Simulation summary

rhombohedral Pt4S7Te (No. 160) was studied in DFT (PBEsol) (remark: doubtful), where its hole effective mass (harmonic mean over directions) equals 1.234 m_0.
Within PET-OMAD-S (machine-learned potential), hexagonal Be3N2 (No. 194) ((0001)-plane biaxial strain: -1.2%) is found to have a strain-induced change in total energy of 3.610 meV/atom and a half-trace of the in-plane stress tensor (compression negative) of -7.254 GPa.
hexagonal PtCu2 (No. 189) was studied in DFT (PBEsol), where its density of states within about 0.2 eV of the Fermi energy equals 0.465 states/eV per atom.
Within DFT-LDA, tetragonal Ag2GaAlSe4 (No. 82) is found to have a cell volume per atom of 24.1 Å³ per atom.